{"formula": "Ti₃Ru₂Ga", "sg": "P4/mmm", "xc": "PBEsol", "lowest optical-branch frequency at the BZ center (negative for an imaginary mode) [cm-1]": 117.3}
{"formula": "Sn₂TaSe₄Te₂", "sg": "C2/m", "case": "-1% equibiaxial strain in (001)", "xc": "rVV10", "a [angstrom]": 13.90, "unit-cell edge length b [angstrom]": 3.781, "unit-cell parameter c [angstrom]": 9.738, "ρ [g/cm³]": 6.502, "average nearest-neighbor distance [angstrom]": 2.723, "shortest Se–X distance (X in the first shell) [angstrom]": 2.637}
{"formula": "In₂AlAs₂Sb", "sg": "Cm", "xc": "PET-OMat-S (machine-learned potential)", "remark": "without LO-TO splitting", "highest optical phonon frequency at Γ [cm-1]": 324}
{"formula": "RhIn", "sg": "P6₃/mmc", "case": "constrained to the PdIn lattice", "xc": "SCAN+rVV10", "remark": "doubtful", "avg. Fermi velocity vF [10⁵ m/s]": 2.452}